DFT results

crystal	space group	measured	functional	result
imiterite (HgAg2S2)	-	density = 7.846 g/cm³ (imiterite, calculated from cell, X-ray)	r2SCAN	ρ_calc 7.69 g cm⁻³; ΔE vs. competing phases 12 meV per atom; cohesive energy (E_coh) 2.59 eV per atom
CoNiBe2	P4/mmm	-	r2SCAN	ρ_calc 6.59 g cm⁻³; ΔE vs. competing phases -1 meV per atom; cohesive energy (E_coh) 4.59 eV per atom; DOS at E_F 0.39 per eV per atom
trigonal strontium zinc antimonide SrZn2Sb2	No. 164	-	r²SCAN+rVV10	ρ_calc 5.73 g cm⁻³; ΔE vs. competing phases -34 meV per atom; cohesive energy (E_coh) 2.77 eV per atom
monoclinic BaSbTe3	No. 14	-	r2SCAN	ρ_calc 5.73 g cm⁻³; ΔE vs. competing phases 38 meV per atom; cohesive energy (E_coh) 3.17 eV per atom; DOS at E_F 0.17 per eV per atom
tetragonal In2GeTe	No. 122	-	r2SCAN	ρ_calc 5.45 g cm⁻³; cohesive energy (E_coh) 2.98 eV per atom
monoclinic Ti2Al2GeO9	No. 15	-	r2SCAN	ρ_calc 4.54 g cm⁻³; ΔE vs. competing phases 40 meV per atom; cohesive energy (E_coh) 6.23 eV per atom
cristobalite-type PON	No. 24	-	r2SCAN	ρ_calc 2.71 g cm⁻³; ΔE vs. competing phases -56 meV per atom; cohesive energy (E_coh) 4.96 eV per atom
Na2Pt3Pb5	Cmc21	-	r2SCAN	ρ_calc 11.55 g cm⁻³; ΔE vs. competing phases 27 meV per atom; cohesive energy (E_coh) 3.64 eV per atom; DOS at E_F 0.47 per eV per atom
UNbO5	P21/c	-	r2SCAN	ρ_calc 6.14 g cm⁻³; cohesive energy (E_coh) 6.91 eV per atom
orthorhombic BeB2C2	No. 60	-	r2SCAN	ρ_calc 2.17 g cm⁻³; ΔE vs. competing phases 114 meV per atom; cohesive energy (E_coh) 6.33 eV per atom
monoclinic Ac2Te3S2	No. 5	-	r2SCAN	ρ_calc 5.99 g cm⁻³; ΔE vs. competing phases 119 meV per atom; cohesive energy (E_coh) 4.42 eV per atom
hexagonal TiLaAsO6	No. 182	-	r²SCAN+U	ρ_calc 5.21 g cm⁻³; ΔE vs. competing phases 70 meV per atom